When InGaZnO4 (R3m) with Ti on 6.25% of the Ga sites (7.7×10²⁰ cm⁻³) (crystal with Ga and Zn in separate layers, periodic array of neutral dopants, at the undoped r2SCAN lattice, no spin-orbit coupling) is calculated with LAK on r2SCAN geometries (remark: the same calculation in HSE06 missed its lab check), the optical effective mass along the c axis (undoped host, rigid bands, same electron concentration) is 0.400 mₑ and the optical effective mass perpendicular to the c axis (undoped host, rigid bands, same electron concentration) is 0.391 mₑ.
We ran LAK on r2SCAN geometries on InGaZnO4 (R3m) with Si on 11.1% of the Zn sites (1.4×10²¹ cm⁻³) (crystal with Ga and Zn in separate layers, periodic array of neutral dopants, at the undoped r2SCAN lattice, no spin-orbit coupling) (remark: the same calculation in HSE06 missed its lab check) and found that its optical effective mass along the c axis (undoped host, rigid bands, same electron concentration) is 0.957 mₑ and its optical effective mass perpendicular to the c axis (undoped host, rigid bands, same electron concentration) is 0.535 mₑ.